DFT results

Compound & Space group & Method & Remark & Result \\
\hline
CeHg$_2$Bi & No. 123 & r2SCAN & the magnetic order is undecided & net moment 0.0 μB/atom \\
NiMnO$_2$F$_2$ & No. 65 & r²SCAN+U & - & energy of formation -2.0 eV/atom \\
In$_3$Sb$_5$O$_{12}$ & No. 217 & r2SCAN & - & density-of-states mass of the electrons 1.19 mₑ; density-of-states mass of the holes 10.23 mₑ; electrons' least distance to the next band, among the states near their edge 0.79 eV; electron mass in the lightest direction 1.11 mₑ; electron mass in the heaviest direction 1.11 mₑ; distance from the electrons' edge to the other spin's 0.00 eV \\
PbTi$_2$O$_6$ & No. 162 & HSE06 with independent particles, at long wavelengths & - & long-wave birefringence by independent particles on HSE06's bands 0.090; long-wave refractive index by independent particles on HSE06's bands 2.31 \\